Relaxed structures from a DFT study of a free-standing (001) film of 8 cation layers cut from polar orthorhombic (Pca21) HfO2; polar axis c, 1×2 cell, with 1 × (O²⁻ added on the positive face and O²⁻ taken off on the negative face) per 52 Å² cell

They can include metastable forms, forms that only their symmetry keeps from distorting, and reference structures, such as a clean host or a free molecule. Many lattices were held, and may come from another functional. Learned potentials proposed many of the starting structures, and made any amorphous part.

A film (32 Hf and 64 O atoms), relaxed in r2SCAN+rVV10:
96
Lattice="5.0147 0 0 0 10.4495 0 0 0 34.2" pbc="T T F"
O 2.583 3.417 6.994
O 2.913 6.482 6.991
O 4.77 1.049 7.519
O 0.36 8.578 7.678
Hf 1.891 4.995 7.909
O 0.049 4.316 8.144
Hf 3.89 2.678 8.242
Hf 3.723 7.655 8.31
Hf 1.021 10.317 8.385
O 2.686 9.166 9.218
O 2.308 1.344 9.27
O 2.725 3.975 9.538
O 2.293 6.488 9.469
O 4.656 7.067 10.039
O 4.636 2.009 10.188
O 0.295 9.798 10.155
Hf 3.541 0.264 10.696
Hf 1.357 7.941 10.689
Hf 1.352 2.859 10.791
Hf 3.659 5.388 10.875
O 0.512 4.67 10.952
O 2.193 1.328 11.917
O 2.639 9.201 11.861
O 2.789 3.891 12.047
O 2.264 6.603 11.979
O 0.308 8.439 12.528
O 4.494 0.612 12.578
O 4.449 5.889 12.837
O 0.441 3.078 12.884
Hf 1.21 4.983 13.188
Hf 1.22 10.238 13.196
Hf 3.606 2.393 13.308
Hf 3.582 7.686 13.295
O 2.176 1.198 14.471
O 2.621 3.848 14.509
O 2.124 6.456 14.477
O 2.558 9.073 14.464
O 0.216 9.737 15.028
O 0.271 4.559 15.143
O 4.48 1.901 15.183
O 4.447 7.197 15.178
Hf 1.218 2.783 15.719
Hf 3.527 5.379 15.73
Hf 1.208 7.974 15.743
Hf 3.527 0.135 15.76
O 2.139 1.344 17.01
O 2.588 3.957 17
O 2.153 6.57 17.006
O 2.567 9.171 16.998
O 4.474 0.623 17.623
O 0.241 3.253 17.591
O 4.486 5.873 17.643
O 0.232 8.485 17.596
Hf 3.54 2.414 18.247
Hf 1.207 5.013 18.243
Hf 3.525 7.63 18.26
Hf 1.197 10.248 18.259
O 2.579 3.816 19.507
O 2.155 6.426 19.52
O 2.562 9.04 19.518
O 2.131 1.21 19.57
O 4.501 1.917 20.092
O 0.242 4.511 20.092
O 0.202 9.708 20.06
O 4.466 7.148 20.201
Hf 3.539 0.147 20.743
Hf 1.219 2.762 20.803
Hf 3.536 5.328 20.755
Hf 1.194 8.002 20.772
O 2.583 3.979 21.993
O 2.139 6.551 22.013
O 2.564 9.205 22.048
O 2.212 1.36 22.222
O 4.609 0.587 22.433
O 0.214 3.366 22.551
O 0.292 8.535 22.687
O 4.544 5.926 22.752
Hf 3.518 7.673 23.119
Hf 3.697 2.318 23.339
Hf 1.29 5.018 23.299
Hf 1.178 10.3 23.439
O 2.64 3.801 24.422
O 0.27 1.531 24.515
O 2.338 6.473 24.594
O 3.232 9.055 24.587
O 2.781 1.318 25.066
O 0.285 4.412 25.25
O 0.742 9.477 25.381
Hf 1.424 2.726 25.925
Hf 3.503 5.132 25.853
Hf 4.311 0.327 26.071
Hf 2.343 8.276 26.151
O 3.562 6.844 26.83
O 2.624 3.875 27.025
O 0.297 1.629 27.119
O 3.129 9.668 27.209
